wurtzite GaN (P63mc), neutral H interstitial, under +1% of biaxial strain in the (0001) plane, 36-atom cell / PBEsol / maximum host-atom displacement: 0.604 Å
IrCuAl$_{4}$ (I422), neutral O in an interstitial position, 24-site supercell / r2SCAN / maximum host-atom displacement: 0.146 Å
LiMg$_{2}$Ga (Fm$\bar{3}$m), neutral N in an interstitial position, 32-site supercell / LDA / maximum host-atom displacement: 0.336 Å
Ag$_{2}$In$_{5}$ (C2/m), neutral C in an interstitial position, 28-site supercell / r2SCAN / maximum host-atom displacement: 0.214 Å
PtTe (R$\bar{3}$m), neutral Pt interstitial, 28-site supercell / PBEsol / maximum host-atom displacement: 0.119 Å
B4 zinc monoxide, neutral Cu in an interstitial position, 36-site supercell / PBE / maximum host-atom displacement: 1.100 Å
HfSnS3Se (P3m1), neutral Se interstitial, 24-atom cell / PBE+D3(BJ) / maximum host-atom displacement: 3.232 Å
Nb$_{3}$S$_{4}$ (P6$_{3}$/m), neutral Nb interstitial, 28-site supercell / PBE / maximum host-atom displacement: 0.234 Å
TiWN (P3m1), neutral O in an interstitial position, 27-site supercell / PBE / maximum host-atom displacement: 0.188 Å
Ge$_{2}$SiN$_{4}$ (Pm), neutral Ge interstitial, 28-site supercell / PBEsol / maximum host-atom displacement: 2.042 Å
WAl12 (Im-3), neutral B interstitial, 26-atom cell / PBE / maximum host-atom displacement: 0.210 Å
Si$_{2}$CO$_{6}$ (C2), neutral H in an interstitial position, 36-site supercell / PBEsol / maximum host-atom displacement: 0.873 Å
Ti$_{3}$TaAl$_{8}$ (Cm), neutral H in an interstitial position, 24-site supercell / PBEsol / maximum host-atom displacement: 0.069 Å
Al$_{3}$As$_{2}$Sb (I$\bar{4}$m2), neutral Al interstitial, 30-site supercell / PBEsol / maximum host-atom displacement: 0.190 Å
RuTe2 (Pa-3), neutral Li interstitial, 24-atom cell / r2SCAN / maximum host-atom displacement: 0.248 Å
Ti5Se4 (I4/m), neutral Se interstitial, 27-atom cell / r2SCAN / maximum host-atom displacement: 1.552 Å
Ta$_{3}$NbN$_{4}$O$_{4}$ (Cm), neutral O vacancy defect (site 4 of 4), 36-site supercell / r2SCAN / maximum host-atom displacement: 0.171 Å
trigonal tellurium, neutral C in an interstitial position, 27-site supercell / r²SCAN+D3(BJ) / maximum host-atom displacement: 1.395 Å
2H-WS2 (P63/mmc), neutral S interstitial, 24-atom cell / rev-vdW-DF2 / maximum host-atom displacement: 0.984 Å
D019 Mg$_{3}$Sn, neutral Mg interstitial, 24-site supercell / r2SCAN / maximum host-atom displacement: 0.789 Å
ReO3-type tungstia, neutral Cu in an interstitial position, 32-site supercell / PBEsol / maximum host-atom displacement: 0.034 Å
TiSn$_{3}$O$_{8}$ (C222), neutral F in an interstitial position, 36-site supercell / PBE / maximum host-atom displacement: 0.635 Å
MgZn3O4 (Pm), neutral Li interstitial, 32-atom cell / PBEsol / maximum host-atom displacement: 0.217 Å
MgGeCS (Pmm2), neutral antisite S on the Ge sublattice, 32-site supercell / r2SCAN / maximum host-atom displacement: 0.405 Å